Calculated properties

1. CsDyZnSe₃(130) slab (Cmcm, no. 63): r2SCAN+rVV10 surface energy 0.43 J/m2